Computed values

Crystal	Space group	Case	Theory	Remark	Result	observed
TaS	Cm	-	r2SCAN	-	average of the 5 shortest interatomic distances from the Ta site 2.499 Å	-
2H-SiC	P63mc	+3.6% shear strain between [11-20] and [1-100]	PET-OMAD-S (machine-learned potential)	-	softest optical mode frequency at q = 0 (negative if unstable) 256.5 1/cm	-
Ti₂HfTe₆	P3̄1m, trigonal	-	r2SCAN+rVV10	-	heat of formation -0.87 eV atom⁻¹	-
Pd2Si3	P63/mmc	-	PBEsol	-	ρ 6.341 g cm⁻³; mean nearest-neighbor separation 2.459 Å; cell parameter a 3.854 Å; unit-cell edge length c 12.09 Å; average of the 8 shortest interatomic distances from the Pd site 2.515 Å	-
LiNa₂	Cmcm, orthorhombic	-	PBEsol	-	average bond length from Li to its 12 closest atoms 3.499 Å	-
Ag₂IrY₃	P3̄m1, trigonal	-	PBEsol	-	elastic stiffness c33 152.2 GPa; elastic stiffness c44 34.15 GPa; intraband plasma frequency ωp (isotropic average) 4.740 eV; Drude plasma frequency for light polarized in the basal plane 4.755 eV; bare c-axis plasma frequency ωp,c 4.711 eV; directionally averaged resistivity–mean free path product 11.91 10⁻¹⁶ Ω m²	-
PdTiSi	P6₃mc, hexagonal	-	PBEsol	-	heat of formation -0.80 eV atom⁻¹	-
Ga₃Ti₂Hf	P3̄m1, trigonal	-	PBEsol	-	DOS within ~0.2 eV of EF 0.901 states/eV per atom; arithmetic mean of the Voigt and Reuss shear moduli 26.63 GPa; Young's modulus (Voigt–Reuss–Hill average) 74.26 GPa; elastic stiffness c11 166.0 GPa; elastic stiffness c12 129.7 GPa; elastic stiffness c13 49.69 GPa	-
SiO2	C2	+1.5% uniaxial strain along [100], other dimensions held	r2SCAN	-	softest optical mode frequency at q = 0 (negative if unstable) 61.12 1/cm; mean high-frequency relative permittivity 1.968; zero-frequency electronic refractive index (directional average) 1.403	unstrained SiO2 (amorphous): electronic permittivity = 2.13; unstrained SiO2 (amorphous, fused quartz): refractive index = 1.46 (visible)
Nb₃TaAsP₃	Pmm2, orthorhombic	-	LAK	doubtful: it includes the strain energy of another functional's geometry	heat of formation -0.93 eV atom⁻¹	-
Ni₅Pt	P4/mmm, tetragonal	-	MACE-MPA-0 (machine-learned potential)	-	heat of formation 0.00 eV atom⁻¹	-
AlInAsSb	Pmm2, orthorhombic	-	r2SCAN	-	cell parameter a 4.305 Å; b lattice parameter 4.352 Å; unit-cell edge length c 6.135 Å; ρ 4.889 g cm⁻³; mean nearest-neighbor separation 2.590 Å; minimum first-shell distance around Al 2.519 Å	-
FeCoAl2	Fm-3m	at 5 GPa	r2SCAN	-	theoretical energy band gap 0.00 eV	-
HgLi₂Br₄	I4̄2m, tetragonal	pressure: 0.5 GPa	PBEsol	-	average volume per atom 27.3 Å³ per atom	-
RhTiHf₂	P4/mmm, tetragonal	in the unit cell of Hf₂MnRh	r2SCAN	without LO-TO splitting	highest Γ-point phonon frequency 277 1/cm	-
Cr₃Sr₂As₂O₂	I4̄m2, tetragonal	ε_biax = -3% in the (001) plane, all other strains zero	PBEsol	without LO-TO splitting	highest Γ-point phonon frequency 611 1/cm	-
CuNaS	P6₃/mmc, hexagonal	-	r2SCAN	-	average electron effective mass 0.16 m₀	-
HgGePAs	I2₁2₁2₁, orthorhombic	in the unit cell of CdGePAs	M06-SX	-	theoretical direct band gap 0.360 eV	-
C	Fd-3m	+1.2% biaxial strain in the (110) plane	GLLB-SC	-	theoretical energy band gap 5.18 eV	unstrained C (diamond, Fd-3m): band gap = 5.45 eV
AuAgZn₈	P2/m, monoclinic	in the unit cell of Ni₈AgAu	LDA	-	DOS within ~0.2 eV of EF 0.256 states/eV per atom	-
Ru₄Ca₂Ge₂AsP	Amm2, orthorhombic	-	r2SCAN	-	average volume per atom 17.5 Å³ per atom	-
ZnMg₂O₃	P6̄m2, hexagonal	+2% equibiaxial strain in (0001)	PBEsol	-	average volume per atom 11.4 Å³ per atom	-
Au₄YMg	F4̄3m, cubic	-	r2SCAN+rVV10	-	average volume per atom 19.7 Å³ per atom	-
InZnPtBa	R3m, rhombohedral	uniaxially strained by +1.5% along [0001], zero transverse strain	PET-OMAD-S (machine-learned potential)	without LO-TO splitting	highest Γ-point phonon frequency 182 1/cm	-
Sn7GeAs8Se8	P2	at 4 GPa	rVV10	-	average volume per atom 26.6 Å³ per atom	-
NbTaP₂	Pmm2, orthorhombic	-0.75% equibiaxial strain in (010)	optPBE-vdW	-	DOS within ~0.2 eV of EF 0.114 states/eV per atom; strain energy 1.911 meV per atom; mean in-plane stress σ∥ (positive = tensile) -2.386 GPa	-
Sc2Ni8AlIn	Immm	-	MACE-MPA-0 (machine-learned potential)	-	isotropic aggregate VS 2.908 km s⁻¹; Debye temperature from elastic constants 401.3 K	-
Ba4SbI4Cl	Immm	-	PBEsol	-	average volume per atom 43.8 Å³ per atom	-
Al₄NAs₂Bi	I4̄, tetragonal	-	SevenNet-l3i5 (machine-learned potential)	without LO-TO splitting	highest Γ-point phonon frequency 536 1/cm	-
PtCl₃I	C2/m, monoclinic	-	LDA	doubtful: it includes the strain energy of another functional's geometry	heat of formation -0.63 eV atom⁻¹	-
Ir₂NbHfCa	I4̄m2, tetragonal	-	HSE06	-	theoretical energy band gap 0.00 eV	-
Ra2YSbO6	Immm	on the lattice of Ra2YBiO6	r2SCAN	-	softest optical mode frequency at q = 0 (negative if unstable) 79.55 1/cm; mean high-frequency relative permittivity 4.040; zero-frequency electronic refractive index (directional average) 2.010	-